Computed values

When the reaction Rh(C2H4)(Cp)* → Rh(Cp)* + C2H4* on Rh(211) is calculated with rev-vdW-DF2 (remark: this method missed its lab check), the activation energy (E_a) relative to the adsorbed reactant state is 0.31 eV. When the reaction TaCp(CO)3* → TaCp(CO)2* + CO* on Al-terminated Al3Ta(110) is calculated with rev-vdW-DF2 (remark: this method missed its lab check), the activation energy (E_a) relative to the adsorbed reactant state is 1.15 eV. When the reaction MoCp(CO)2(NO)* → Mo(CO)2(NO)* + (Cp)* on Mo(110) precovered with 11.4 H per nm² (A = 1.75 nm²) is calculated with rev-vdW-DF2 (remark: this method missed its lab check on clean surfaces' barriers; an adsorbed state may be short-lived; DFT didn't follow the whole path), the activation energy (E_a) relative to the adsorbed reactant state is 4.31 eV. When the reaction COOH* → CO* + OH* on Ru(10-11) is calculated with r2SCAN+rVV10//rev-vdW-DF2 (remark: the same calculation in rev-vdW-DF2 missed its lab check), the activation energy (E_a) relative to the adsorbed reactant state is 0.59 eV. We ran rev-vdW-DF2 on the reaction CCN* → CN* + C* on Si-terminated TaSi2(10-12) (remark: this method missed its lab check; the surface itself rearranges) and found that its activation energy (E_a) relative to the adsorbed reactant state is 1.32 eV. When the bond scission of adsorbed CH3C(N)CH2O that gives CH3C(N)CHO* and H* on copper (111) is calculated with r2SCAN+rVV10//rev-vdW-DF2 (remark: the same calculation in rev-vdW-DF2 missed its lab check), the activation energy (E_a) relative to the adsorbed reactant state is 0.97 eV. When the reaction Sc(CH3CH(CH2)CH3)Cp2* → Sc(CH3C(CH2)CH3)Cp2* + H* on Al/Sc-terminated Al3Sc(111) is calculated with r2SCAN+rVV10//rev-vdW-DF2 (remark: the same calculation in rev-vdW-DF2 missed its lab check; a pose with a barely broken bond is lower), the activation energy (E_a) relative to the adsorbed reactant state is 0.57 eV. When splitting of AlH2(N(CH3)3)* into AlH2* and N(CH3)3* on the Al/Ir termination of IrAl(110) is calculated with rev-vdW-DF2 (remark: this method missed its lab check; a bond is so stretched that an adsorbate may be little more than its pieces; only an estimate, as no saddle converged), the activation energy (E_a) relative to the adsorbed reactant state is 0.87 eV. We ran RPBE//rev-vdW-DF2 on the reaction CO* → C* + O* on Al/Rh-terminated RhAl(110) and found that its activation energy (E_a) relative to the adsorbed reactant state is 3.08 eV and its apparent activation energy relative to the gas-phase reactant is 1.56 eV. When the reaction MoO(OH)* → MoO2* + H* on Mo/Si-terminated tetragonal MoSi2(110) is calculated with rev-vdW-DF2 (remark: this method missed its lab check), the activation energy (E_a) relative to the adsorbed reactant state is 0.87 eV. We ran r2SCAN+rVV10//rev-vdW-DF2 on the adsorbed-state dissociation Cu(CH3C(CH2)CH3)* → Cu* + CH3C(CH2)CH3* on θ-CuAl2(001) terminated by Al (remark: the same calculation in rev-vdW-DF2 missed its lab check; the saddle has no imaginary mode on a rigid slab; the saddle is mainly another motion than the bond's breaking) and found that its activation energy (E_a) relative to the adsorbed reactant state is 1.01 eV. We ran r2SCAN+rVV10//rev-vdW-DF2 on the reaction cyclo[CH2CHCHCHCHCH]* → C6H6* + H* on Si-terminated C54-TiSi2(111) (remark: the same calculation in rev-vdW-DF2 missed its lab check) and found that its activation energy (E_a) relative to the adsorbed reactant state is 0.59 eV. When the reaction Mo(NH2)F5* → MoF5* + NH2* on Mo/N-terminated β-Mo2N(001) is calculated with optB88-vdW//rev-vdW-DF2 (remark: the same calculation in rev-vdW-DF2 missed its lab check), the activation energy (E_a) relative to the adsorbed reactant state is 0.32 eV. When the fragmentation of adsorbed Ru(CH3)Cl3 into RuCl3 and CH3 adspecies on Al-terminated RuAl(100) is calculated with rev-vdW-DF2 (remark: this method missed its lab check; further bonds break past the saddle), the activation energy (E_a) relative to the adsorbed reactant state is 1.11 eV. We ran r2SCAN+rVV10//rev-vdW-DF2 on dissociation of adsorbed cyclo[CH2CH2CH2CH2CH2] into cyclo[CH2CH2CH2CH2CH]* and H* on N/Ti-terminated TiN(100) (remark: the same calculation in rev-vdW-DF2 missed its lab check) and found that its activation energy (E_a) relative to the adsorbed reactant state is 1.34 eV and its apparent activation energy relative to the gas-phase reactant is 0.80 eV. When the elementary step Ta(HBr)NBr3(ad) → TaNBr3(ad) + HBr(ad) on ε-TaN(10-11) terminated by N atoms is calculated with optB88-vdW//rev-vdW-DF2 (remark: the same calculation in rev-vdW-DF2 missed its lab check; the saddle has no imaginary mode on a rigid slab), the activation energy (E_a) relative to the adsorbed reactant state is 0.58 eV. When the reaction SiBrCl2* → SiCl2* + Br* on Si-terminated NbSi2(10-12) is calculated with rev-vdW-DF2 (remark: this method missed its lab check), the activation energy (E_a) relative to the adsorbed reactant state is 0.16 eV. When the bond scission of adsorbed SiHCl3 that gives SiHCl2* and Cl* on tungsten (110) is calculated with optB88-vdW//rev-vdW-DF2 (remark: the same calculation in rev-vdW-DF2 missed its lab check; it probably has a faster way to split; the saddle is mainly another motion than the bond's breaking), the activation energy (E_a) relative to the adsorbed reactant state is 0.10 eV and the apparent activation energy relative to the gas-phase reactant is -0.49 eV. When CH3CCH(ads) → CH3CC(ads) + H(ads) on Si-terminated RhSi(011) (MnP type, axes b < a < c) is calculated with rev-vdW-DF2 (remark: this method missed its lab check), the activation energy (E_a) relative to the adsorbed reactant state is 1.18 eV and the apparent activation energy relative to the gas-phase reactant is -0.91 eV. When the reaction HI* → H* + I* on Sc/Si-terminated ScSi(010) (axes c < a < b) is calculated with r2SCAN+rVV10//rev-vdW-DF2 (remark: the same calculation in rev-vdW-DF2 missed its lab check; the saddle is mainly another motion than the bond's breaking), the activation energy (E_a) relative to the adsorbed reactant state is 0.13 eV and the apparent activation energy relative to the gas-phase reactant is -0.57 eV. When H2O2(ads) → 2 OH(ads) on Ir(111) is calculated with optB88-vdW//rev-vdW-DF2 (remark: the same calculation in rev-vdW-DF2 missed its lab check), the activation energy (E_a) relative to the adsorbed reactant state is 0.07 eV and the apparent activation energy relative to the gas-phase reactant is -0.60 eV. We ran optB88-vdW//rev-vdW-DF2 on the surface reaction CH3NH2* → CH2NH2* + H* on the Si-terminated PtSi(011) surface (axes b < a < c) (remark: the same calculation in rev-vdW-DF2 missed its lab check; the barrier may be too low, as DFT didn't follow the whole path; a much lower path may exist) and found that its activation energy (E_a) relative to the adsorbed reactant state is 1.52 eV and its apparent activation energy relative to the gas-phase reactant is 0.03 eV. We ran RPBE//rev-vdW-DF2 on H atom transfer from adsorbed CH3NHCH2 to the Si-terminated CoSi2(111) surface, leaving CH3NHCH* and found that its activation energy (E_a) relative to the adsorbed reactant state is 0.47 eV. We ran RPBE//rev-vdW-DF2 on scission of surface-bound CH2C(O)O into surface-bound CH2 and CO2 on Ni(111) and found that its activation energy (E_a) relative to the adsorbed reactant state is 0.58 eV. When the loss of one H atom from adsorbed CH3CCHCCH to the Co/Si-terminated CoSi(100) surface, leaving CH2CCHCCH* and H* is calculated with rev-vdW-DF2 (remark: this method missed its lab check), the activation energy (E_a) relative to the adsorbed reactant state is 0.90 eV. We ran optB88-vdW//rev-vdW-DF2 on the formation of iPr-amd* and SiH2* from SiH2N(C(CH3)(NCH(CH3)2))(CH(CH3)2)* on the (0001) surface of cobalt (iPr-amd: N,N'-diisopropylacetamidinate) (remark: the same calculation in rev-vdW-DF2 missed its lab check; the barrier may be far too high, as the path may not begin at the reactant's lowest pose; further bonds break past the saddle) and found that its activation energy (E_a) relative to the adsorbed reactant state is 1.13 eV. We ran optB88-vdW//rev-vdW-DF2 on the reaction SiHOC(CH3)(CHC(CH3)(O))* → acac* + SiH* on Ni/Si-terminated NiSi(010) (axes b < a < c) (acac: acetylacetonate) (remark: the same calculation in rev-vdW-DF2 missed its lab check) and found that its activation energy (E_a) relative to the adsorbed reactant state is 0.07 eV. When the reaction Ru(dmbd)(CO)3* → Ru(CH3C(CH)C(CH2)CH3)(CO)3* + H* on Ru/Si-terminated CsCl-type RuSi(110) (dmbd: 2,3-dimethylbutadiene) is calculated with RPBE//rev-vdW-DF2 (remark: the barrier may be too low, as DFT didn't follow the whole path; the reactant is unbound in this method, so this means little), the activation energy (E_a) relative to the adsorbed reactant state is 1.32 eV. When the reaction Al(CH3CH(CH2)CH3)(CH2CHCH2)* → Al(CH2CHCH2)* + CH3CH(CH2)CH3* on Al/Ni-terminated NiAl(110) is calculated with r2SCAN+rVV10//rev-vdW-DF2 (remark: the same calculation in rev-vdW-DF2 missed its lab check), the activation energy (E_a) relative to the adsorbed reactant state is 0.62 eV.